- SiFN(CH3)2* on TiSi2(131) (C54 phase, Si/Ti termination, cell with a < b < c): rev-vdW-DF2 internal Si-F bond length of the adsorbate 1.74 Å